DFT results

DFT (LDA) gives C4H8Cl2N8Zn in P2_1/c a hole mass (harmonic mean over directions) of 6.987 m_e. PBEsol+D3(BJ) predicts that BeSe5Zn4 in I-4 (using the BeCd4Se5 cell parameters) has a hole mass (harmonic mean over directions) of 0.229 m_e. PBEsol+D3(BJ) gives Ag2CaSe2 in P-3m1 a hole mass (harmonic mean over directions) of 0.225 m_e. DFT-r2SCAN predicts that Rb3MnO4 in I-42m (remark: doubtful) has a hole mass (harmonic mean over directions) of 4.341 m_e.